First-principles data

MnNb3Se6 [P6322, #182], Sb substitutional on Nb (Sb_Nb) (site 2 of 2), 1 in 12 by DFT-PBEsol => electronic DOS in a window of about ±0.4 eV centered on the Fermi energy 0.423 states/eV per atom, total magnetic moment per cell 16.48 μ_B, largest single-site spin moment (m_max) 3.862 μ_B